formula  case  theory  remark  intrinsic activation barrier (referenced to the adsorbed reactants) [eV]  transition-state energy relative to the separated reactants [eV]  energy barrier for the back reaction from the adsorbed product complex [eV]  overall reaction barrier, taken as the greatest climb from any state to a later one on the energy profile including desorption [eV]
amorphous SiO2 surface with 1.4 free OH/nm²  etch step (*O)SiF3 + HCl(g) → *OH + SiClF3(g) (HCl breaking the last Si-O back bond; once the site has reacted with 2 HF), at the Si that starts bonded to F at 1.56, F at 1.57, F at 1.58 and O at 1.59 Å, whose 1.59 Å bond breaks, 1.45 nm² cell  RPBE//r2SCAN+rVV10  r2SCAN+rVV10 missed its lab check on barriers; one patch of a glass that a learned potential made; one site of one small amorphous model; the surface is metastable, as it has a lower form  1.29  1.40  0.98  1.40